At the r2SCAN+rVV10//rev-vdW-DF2 level, Rh(CH3C(O)CHC(CH2)O)(acac) adsorbed on Rh(100) (acac: acetylacetonate) (remark: the same calculation in rev-vdW-DF2 missed its lab check) shows a formation energy relative to Rh(s), CH$_{4}$(g), H$_{2}$O(g) and H$_{2}$(g) of 9.06 eV. At the optB88-vdW//rev-vdW-DF2 level, Ir(CH$_{3}$C(O)CHC(CH$_{2}$)O)/Ir(100) (remark: the same calculation in rev-vdW-DF2 missed its lab check) shows a formation energy relative to Ir(s), CH$_{4}$(g), H$_{2}$O(g) and H$_{2}$(g) of 4.30 eV. According to rev-vdW-DF2, CH2OH adsorbed on Mo(110) precovered with 7.1 CO per nm² (1.12 nm² cell) (remark: this method missed its lab check on clean surfaces) has a formation energy (gas-phase references: CH$_{4}$, H$_{2}$O, H$_{2}$) of 0.58 eV and a change in adsorption energy relative to the clean surface (positive = weaker binding) of 0.10 eV. According to rev-vdW-DF2, OOH on Ru(0001) in the presence of preadsorbed EtCp (1.9 ligands/nm²) (slab area 1.59 × 10⁻¹⁴ cm² per cell) (remark: this method missed its lab check on clean surfaces; an adsorbed state may be short-lived) has an energy of formation from H$_{2}$O(g) and H$_{2}$(g) of 2.66 eV.